When β-VO(SO4) (space group Pnma) is calculated with r²SCAN+rVV10, with HSE06's ε∞, the static dielectric constant κ is 7.6.
We ran DFT-r2SCAN on AlGdEuO4 (space group I4mm, tetragonal) and found that its G is 101 GPa and its modulus of elasticity in tension is 254 GPa.
When SrLaIr (space group Pnma) is calculated with DFT-r2SCAN, the net spin moment is 0.00 μ_B/atom.
We ran an independent-particle absorption spectrum (r²SCAN, shifted to HSE06's gap) on MoLuO4 (space group C2/c, monoclinic) and found that its calculated optical absorption edge minus bandgap is 0.44 eV, its birefringence value (Δn) at λ = 589 nm is 0.219 and its index of refraction at 589 nm is 2.36.
We ran r²SCANh on KHoO2 (space group R-3m) (remark: 4f levels left out) and found that its calculated minimum vertical gap between the valence and conduction bands is 5.60 eV and its bandgap calculated with spin–orbit coupling (SOC) is 5.32 eV.
We ran DFT-HSE06 on Ba4BiInO8 (space group C2/m) and found that its net spin moment is 0.00 μ_B/atom.
When Ga2Ir3Sr (space group P6/mmm, hexagonal) is calculated with DFT-r2SCAN, the calculated band-gap energy is 0.00 eV.
We ran DFT-r2SCAN on Be2SrN2 (space group I4/mcm, tetragonal) and found that its E_f is -1.22 eV/atom.